Computed values

interstitial O at the 180° domain wall on (010) in polar orthorhombic (Pca21) Hf0.5Zr0.5O2, tetragonal pattern preserved, polar layers aligned, layered cation ordering alternating along c, charge state -2, defect at (0, 0, 0.5) in the nonpolar parent cell, one defect per 53 Å² of wall area, wall motion with O remaining inside its cation tetrahedron
functional: r2SCAN on r2SCAN+rVV10 geometries
remark: not checked against measurements
DW migration barrier, defect-free, same wall area: 0.158 eV

N in place of O at the 180° domain wall on (100) in polar orthorhombic (Pca21) ZrO2, with the tetragonal pattern reversed and the polar layers in register, charge -1, defect at (0.25, 0.25, 0.25) of the non-polar parent's cell, 4-fold O site, one defect per 51 Å² of wall, wall moving with oxygen crossing the cation plane
functional: PBEsol on r2SCAN+rVV10 geometries
remark: not checked against measurements
DW migration barrier, defect-free, same wall area: 0.086 eV

Y in place of Zr at the 180° domain wall on (100) in polar orthorhombic (Pca21) ZrO2, with the tetragonal pattern kept and the polar layers in register, charge -1, defect at (0, 0, 0) of the non-polar parent's cell, one defect per 51 Å² of wall, wall moving with oxygen staying in its cation tetrahedron
functional: r2SCAN+rVV10
remark: not checked against measurements; depends on the cell's width
DW migration barrier, defect-free, same wall area: 0.171 eV

La in place of Zr paired with a vacancy of O at the 180° domain wall on (010) in polar orthorhombic (Pca21) ZrO2, with the tetragonal pattern reversed and the polar layers in register, which is locally Pbca, charge +1, defect at (0, 0, 0) and (-0.25, -0.25, -0.25) of the non-polar parent's cell, 3-fold O site, one defect per 54 Å² of wall, wall moving with oxygen crossing the cation plane
functional: HSE06 on r2SCAN+rVV10 geometries
remark: not checked against measurements
DW migration barrier, defect-free, same wall area: 0.768 eV

paired Sc_Ga and O_N substituents at the 180° DW on (10-10) in wz-GaN, zigzag inversion domain wall IDB*, charge +1, defect on sites (0.333, 0.667, 0) and (-0.333, 0.333, 0) of the non-polar prototype cell, one defect in every 99 Å² of wall plane, wall held planar throughout its motion
functional: PBEsol on r2SCAN+rVV10 geometries
remark: not checked against measurements
DW migration barrier, defect-free, same wall area: 3.305 eV

Zr substituting for Nb at a (11-20)-oriented 180° domain wall in R3c LiNbO3, Y domain wall, defect in charge state -1 at fractional (0.5, 0.5, 0.5) of the non-polar rhombohedral parent cell, 82 Å² of wall area per defect
functional: LDA on r2SCAN+rVV10 geometries
remark: not checked against measurements
DW migration barrier, defect-free, same wall area: 0.141 eV

Y_Hf–V_O pair at the 180° (010) DW in polar o-phase HfO2 (Pca2_1), Pbca-like wall with tetragonal mode reversed and polar layers in registry, q = +1, defect pair at (0, 0, 0) and (-0.25, -0.25, 0.25) in the nonpolar parent cell, 3-fold coordinated O site, one pair per 53 Å² of wall, wall motion with O passing through the cation plane
functional: r2SCAN on r2SCAN+rVV10 geometries
remark: not checked against measurements
DW migration barrier, defect-free, same wall area: 0.856 eV

gadolinium substituted for hafnium at the head-to-tail 90° domain wall on the (011) plane of HfO2 (space group Pca2_1), domains related by the b/c axis swap (a,c,b), defect charge -1, position (0.5, 0.5, 0) in the non-polar parent unit cell, 74 Å² of wall per defect, wall motion without O leaving its cation tetrahedron
functional: HSE06 on r2SCAN+rVV10 geometries
remark: not checked against measurements
DW migration barrier, defect-free, same wall area: 0.060 eV

nitrogen vacancy located in the (21-30) 180° domain wall of wurtzite-structure AlN, defect of charge +1, one per 82 Å² of domain wall, +2% biaxial strain at right angles to the polar axis, IDB* advancing by moving its pre-existing kinks (one every 2½ cells)
functional: r2SCAN on r2SCAN+rVV10 geometries
remark: not checked against measurements
DW migration barrier, defect-free, same wall area: 0.843 eV

aluminum substituted for hafnium at the head-to-tail 90° domain wall on the (011) plane of HfO2 (space group Pca2_1), domains related by the b/c axis swap (a,c,b), defect charge -1, position (0, 0, 0) in the non-polar parent unit cell, 74 Å² of wall per defect, wall motion without O leaving its cation tetrahedron
functional: r2SCAN+rVV10
remark: not checked against measurements
DW migration barrier, defect-free, same wall area: 0.069 eV

vacancy of O at the head-to-tail 90° domain wall on (011) in polar orthorhombic (Pca21) HfO2, a twin that exchanges b and c, by the operation (a,c,b), charge +2, defect at (0.25, 0.75, 0.75) of the non-polar parent's cell, 3-fold O site, one defect per 74 Å² of wall, wall moving with oxygen staying in its cation tetrahedron
functional: HSE06 on r2SCAN+rVV10 geometries
remark: not checked against measurements
DW migration barrier, defect-free, same wall area: 0.060 eV

C on the N site at the 180° domain boundary on the (11-20) plane in wurtzite AlN, armchair inversion domain boundary, supercell charge -1, wall cross-section 107 Å² per defect, wall advancing without bending
functional: PBEsol on r2SCAN+rVV10 geometries
remark: not checked against measurements
DW migration barrier, defect-free, same wall area: 1.873 eV

interstitial proton attached to O at the 180° domain wall lying in the (010) plane of the polar o-phase (Pca2₁) of Hf0.5Zr0.5O2, X_2^- mode changes sign across the DW, polar layers unshifted (locally Pbca), [001] layered cation ordering, q = +1, O_3c site at (0.25, 0.75, 0.25) in the nonpolar reference cell, 1 defect/53 Å² of DW, DW motion by O shifts across the cation plane
functional: r2SCAN on r2SCAN+rVV10 geometries
remark: not checked against measurements
DW migration barrier, defect-free, same wall area: 0.774 eV

Sr substituting for Hf at the 180° domain wall on (100) in ferroelectric orthorhombic (Pca2_1) HfO2, unflipped tetragonal distortion, zero polar-layer shift across the wall, q = -2, defect at x = 0, y = 0, z = 0 of the nonpolar parent cell, areal density 1/(51 Å²) on the wall, wall migration with oxygen remaining in the same tetrahedral hole
functional: PBEsol on r2SCAN+rVV10 geometries
remark: not checked against measurements; depends on the cell's width
DW migration barrier, defect-free, same wall area: 0.321 eV

Mg in place of Hf at the 180° domain wall on (010) in polar orthorhombic (Pca21) HfO2, with the tetragonal pattern reversed and the polar layers in register, which is locally Pbca, charge -2, defect at (0, 0, 0) of the non-polar parent's cell, one defect per 53 Å² of wall, wall moving with oxygen crossing the cation plane
functional: HSE06 on r2SCAN+rVV10 geometries
remark: not checked against measurements
DW migration barrier, defect-free, same wall area: 0.930 eV

La substituting for Hf at the 180° domain wall on (010) in ferroelectric orthorhombic (Pca2_1) HfO2, defect of charge -1 at (0, 0, 0) in paraelectric parent coordinates, one per 106 Å² of Pbca-like wall, tetragonal pattern inverted, polar layers unshifted, oxygen traversing the cation plane as the wall advances
functional: HSE06 on r2SCAN+rVV10 geometries
remark: not checked against measurements
DW migration barrier, defect-free, same wall area: 1.720 eV

interstitial proton attached to O at the 180° domain wall lying in the (100) plane of the polar o-phase (Pca2₁) of ZrO2, with the tetragonal pattern reversed and the polar layers in register, charge +1, defect at (0.25, 0.25, 0.25) of the non-polar parent's cell, 4-fold O site, one defect per 51 Å² of wall, wall moving with oxygen crossing the cation plane
functional: r2SCAN on r2SCAN+rVV10 geometries
remark: not checked against measurements
DW migration barrier, defect-free, same wall area: 0.071 eV

Y_Hf–V_O pair at the 180° (010) DW in polar o-phase Hf0.5Zr0.5O2 (Pca2_1), tetragonal pattern preserved, polar layers aligned, layered cation ordering along c, charge state +1, defect at (0, 0, 0) and (0.25, -0.25, 0.25) in the nonpolar parent cell, 3-fold coordinated O site, one defect per 53 Å² of wall area, wall motion with O remaining inside its cation tetrahedron
functional: r2SCAN on r2SCAN+rVV10 geometries
remark: not checked against measurements
DW migration barrier, defect-free, same wall area: 0.158 eV

lead vacancy located in the (110) 180° domain wall of tetragonal PbTiO3, epitaxially strained to SrTiO3 (a and b fixed), charge state q = -2, defect at fractional coordinates (0, 0, 0) of the non-polar parent cell, one defect per 91 Å² of wall
functional: HSE06 on r2SCAN+rVV10 geometries
remark: not checked against measurements; may not be converged with the cell's length
DW migration barrier, defect-free, same wall area: 0.432 eV

Al_Hf–V_O pair at the 180° (010) DW in polar o-phase Hf0.5Zr0.5O2 (Pca2_1), Pbca-like wall with tetragonal mode reversed and polar layers in registry, layered cation order along c, q = +1, defect pair at (0, 0, 0) and (-0.25, -0.25, -0.25) in the nonpolar parent cell, 3-fold coordinated O site, one pair per 53 Å² of wall, wall motion with O passing through the cation plane
functional: r2SCAN+rVV10
remark: not checked against measurements
DW migration barrier, defect-free, same wall area: 0.743 eV

La_Hf–V_O pair at the 180° (010) DW in polar o-phase Hf0.5Zr0.5O2 (Pca2_1), tetragonal pattern preserved, polar layers aligned, layered cation ordering along c, charge state +1, defect at (0, 0, 0) and (-0.25, -0.25, 0.25) in the nonpolar parent cell, 3-fold coordinated O site, one defect per 53 Å² of wall area, wall motion with O remaining inside its cation tetrahedron
functional: r2SCAN+rVV10
remark: not checked against measurements
DW migration barrier, defect-free, same wall area: 0.141 eV

Ta on the Al site at the 180° domain boundary on the (21-30) plane in wurtzite AlN, IDB* domain wall, kink-to-kink distance 2½ cells, step carried by the kinks already present, charge state q = +2, planar defect density of 1 per 82 Å² of wall
functional: PBEsol on r2SCAN+rVV10 geometries
remark: not checked against measurements
DW migration barrier, defect-free, same wall area: 0.940 eV

F substituting for O at the 180° domain wall on (010) in ferroelectric orthorhombic (Pca2_1) HfO2, unflipped tetragonal distortion, zero polar-layer shift across the wall, q = +1, defect at x = 0.25, y = 0.75, z = 0.25 of the nonpolar parent cell, 3-fold O site, areal density 1/(53 Å²) on the wall, wall migration with oxygen remaining in the same tetrahedral hole
functional: PBEsol on r2SCAN+rVV10 geometries
remark: not checked against measurements
DW migration barrier, defect-free, same wall area: 0.234 eV

paired Sc_Al and O_N substituents at the 180° DW on (21-30) in wz-AlN, kinked IDB*, kink spacing 2½ cells, migrating by kink motion, charge state +1, defect at fractional coordinates (0.333, 0.667, 0) and (0.667, 0.333, 0) of the nonpolar parent cell, one defect per 82 Å² of wall
functional: HSE06 on r2SCAN+rVV10 geometries
remark: not checked against measurements
DW migration barrier, defect-free, same wall area: 1.011 eV

proton bound to O at the 180° domain wall on (100) in tetragonal BaTiO3, under SrTiO3 epitaxial constraint on a and b, charge state +1, defect at (0.5, 0, 0.5) in paraelectric-cell coordinates, wall area per defect 65 Å², wall advancing as a flat plane
functional: PBEsol on r2SCAN+rVV10 geometries
remark: not checked against measurements
DW migration barrier, defect-free, same wall area: 0.307 eV

Fe_Ti–V_O at the 180° (100) DW in t-PbTiO3, ab plane clamped to a SrTiO3 substrate, net defect charge +1, positions (0.5, 0.5, 0.5) and (0.5, 0, 0.5) in the non-polar parent unit cell, 65 Å² of wall per defect pair, wall kept flat as it moves
functional: r2SCAN+rVV10
remark: not checked against measurements
DW migration barrier, defect-free, same wall area: 0.317 eV

Gd_Hf–V_O pair at the 180° (010) DW in polar o-phase Hf0.5Zr0.5O2 (Pca2_1), tetragonal pattern preserved, polar layers aligned, layered cation ordering along c, charge state +1, defect at (0, 0, 0) and (0.25, -0.25, 0.25) in the nonpolar parent cell, 3-fold coordinated O site, one defect per 53 Å² of wall area, wall motion with O remaining inside its cation tetrahedron
functional: r2SCAN on r2SCAN+rVV10 geometries
remark: not checked against measurements
DW migration barrier, defect-free, same wall area: 0.158 eV

Ta substituting for Hf at the 180° domain wall on (100) in ferroelectric orthorhombic (Pca2_1) HfO2, unflipped tetragonal distortion, zero polar-layer shift across the wall, q = +1, defect at x = 0, y = 0, z = 0 of the nonpolar parent cell, areal density 1/(51 Å²) on the wall, wall migration with oxygen remaining in the same tetrahedral hole
functional: HSE06 on r2SCAN+rVV10 geometries
remark: not checked against measurements; depends on the cell's width
DW migration barrier, defect-free, same wall area: 0.337 eV

Ti on the Ga site at the 180° domain boundary on the (10-10) plane in wurtzite GaN, zigzag-type IDB*, defect charge state +1, defect coverage of one per 99 Å² of wall, planar wall displacement
functional: r2SCAN+rVV10
remark: not checked against measurements
DW migration barrier, defect-free, same wall area: 3.439 eV

H substituting for O at the 180° domain wall on (010) in ferroelectric orthorhombic (Pca2_1) HfO2, unflipped tetragonal distortion, zero polar-layer shift across the wall, q = +1, defect at x = 0.25, y = 0.75, z = 0.25 of the nonpolar parent cell, 3-fold O site, areal density 1/(53 Å²) on the wall, wall migration with oxygen remaining in the same tetrahedral hole
functional: r2SCAN+rVV10
remark: not checked against measurements
DW migration barrier, defect-free, same wall area: 0.264 eV

Si in place of Hf at the 180° domain wall on (100) in polar orthorhombic (Pca21) Hf0.5Zr0.5O2, with the tetragonal pattern reversed and the polar layers in register, cations ordered in planes that alternate along c, charge 0, defect at (0, 0, 0) of the non-polar parent's cell, one defect per 51 Å² of wall, wall moving with oxygen crossing the cation plane
functional: r2SCAN+rVV10
remark: not checked against measurements
DW migration barrier, defect-free, same wall area: 0.112 eV

N in place of O at the 180° domain wall on (110) in polar orthorhombic (Pca21) Hf0.5Zr0.5O2, with the tetragonal pattern reversed and the polar layers in register, cations ordered in planes that alternate along c, charge -1, defect at (0.25, 0.25, 0.25) of the non-polar parent's cell, 4-fold O site, one defect per 74 Å² of wall, wall moving with oxygen crossing the cation plane
functional: r2SCAN on r2SCAN+rVV10 geometries
remark: not checked against measurements; depends on the cell's width
DW migration barrier, defect-free, same wall area: 0.262 eV